rock-salt AmP, (001) surface, d_slab = 11.3 Å | PBEsol+SOC | E_surf: 1.0 J m⁻²
NbPtSi in Pnma, (010) surface, d_slab = 9.5 Å | r2SCAN+SOC (remark: doubtful: it includes the strain energy of another functional's geometry) | E_surf: 2.4 J m⁻²
BaPtPdAl₂ in Cmme, (110) surface, d_slab = 6.7 Å | r2SCAN | E_surf: 0.9 J m⁻²
ordered Ga₀.₅Al₀.₅As in Imm2, (100) surface, d_slab = 7.4 Å | PBEsol | E_surf: 0.5 J m⁻²